Simulation summary

[HSE06 ΔSCF on r²SCAN+rVV10 geometries] hydroxylated monoclinic HfO2(-111), with 2.3 terminal OH and 2.3 bridging OH per nm², Hf atom (in C2H6HfN; bonded to N, and to 4 O of the surface) of the adsorbed product of the step O-H* + (O)2Hf(NMe2)2* → (O)3Hf(NMe2)* + HNMe2 (earlier: Hf(NMe2)4 binds at O-H and loses NMe2 as HNMe2, then the grafted group loses NMe2 as HNMe2 to another O-H), coverage 0.76 per nm² (remark: its lab check passed, but had no case like this; the product may have lower forms; less sure for a transition metal in a compound): core-level Hf 4f7/2 binding-energy shift (relative to the substrate's own line) = -1.10 eV